Simulation summary

When an In atom (bonded to 6 O at 2.05 to 2.63 Å) in amorphous In-Ga-Zn oxide (In:Ga:Zn = 2:1:1) (defect-free, quenched sample 4) is calculated with r2SCAN (remark: such values missed their lab check, which had only other elements; a learned potential made the glass), the indium-115 quadrupolar coupling C_Q is -210 MHz and the EFG tensor asymmetry is 0.62.
When an In atom (bonded to 4 O; to 5 O without the defect; 3.23 Å from the defect) at an O vacancy (charge +2; the missing O was bonded to 1 In, 1 Ga and 1 Zn; nearest metals Zn at 2.3 Å, Zn at 2.8 Å, Ga at 3.0 Å, Ga at 3.0 Å and In at 3.2 Å) in amorphous InGaZnO4 quenched at 3 K/ps is calculated with HSE06 on r2SCAN geometries (remark: such values missed their lab check, which had only other elements; a learned potential made the glass), the indium-115 quadrupolar coupling C_Q is -348 MHz.
We ran r2SCAN on an In atom (bonded to 6 O; 3.26 Å from the defect) at interstitial H (charge -1; as H on metal; nearest metals In at 1.8 Å, In at 2.0 Å, In at 2.5 Å, In at 3.3 Å and In at 3.7 Å) in a-In2O3 (remark: such values missed their lab check, which had only other elements; a learned potential made the glass; usually not the lowest form at this charge) and found that its indium-115 quadrupolar coupling C_Q is -236 MHz and its EFG tensor asymmetry is 0.88.
When an In atom (bonded to 5 O; 2.80 Å from the defect) at an O vacancy (charge 0; the missing O was bonded to 4 In; nearest metals In at 1.8 Å, In at 2.0 Å, In at 2.8 Å, In at 2.8 Å and In at 3.7 Å) in amorphous In-Zn mixed oxide with a molar In-to-Zn ratio of 5:1 is calculated with r2SCAN (remark: such values missed their lab check, which had only other elements; a learned potential made the glass; the structure isn't a minimum in HSE06; it may ionize in a larger cell; includes a lasting rearrangement of the glass), the indium-115 quadrupolar coupling C_Q is -157 MHz and the EFG tensor asymmetry is 0.69.
We ran r2SCAN with semicore states on an In atom (bonded to 6 O at 2.15 to 2.28 Å) in a-InGaZnO (In:Ga:Zn = 3:1:2) (pristine, quenched model 4) (remark: such values missed their lab check, which had only other elements; a learned potential made the glass) and found that its indium-115 quadrupolar coupling C_Q is 190 MHz.
When an In atom (bonded to 5 O; to 6 O without the defect; 2.31 Å from the defect) at an O vacancy (charge +2; the missing O was bonded to 2 In and 2 Ga; nearest metals Ga at 2.3 Å, In at 2.3 Å, Ga at 2.6 Å, In at 2.6 Å and In at 3.4 Å) in a-InGaZnO (In:Ga:Zn = 4:2:3) is calculated with LAK on r2SCAN geometries (remark: such values missed their lab check, which had only other elements; a learned potential made the glass), the indium-115 quadrupolar coupling C_Q is -99 MHz.
When an In atom (bonded to 5 O at 2.06 to 2.13 Å) in a-InGaZnO (In:Ga:Zn = 10:1:1) (pristine, quenched model 1) is calculated with HSE06 on r2SCAN geometries (remark: such values missed their lab check, which had only other elements; a learned potential made the glass), the indium-115 quadrupolar coupling C_Q is 266 MHz.
We ran HSE06 on r2SCAN geometries on an In atom (bonded to 5 O; to 6 O without the defect; 2.99 Å from the defect) at interstitial H (charge -1; as a hydroxyl; nearest metals Ga at 2.3 Å, In at 2.5 Å, In at 2.5 Å, In at 2.8 Å and Ga at 2.9 Å) in a-InGaZnO (In:Ga:Zn = 3:1:1) (remark: such values missed their lab check, which had only other elements; a learned potential made the glass; it may ionize in a larger cell; metals trap two of the electrons, and in HSE06 such forms are almost never as stable as charge +1; includes a lasting rearrangement of the glass) and found that its indium-115 quadrupolar coupling C_Q is 310 MHz.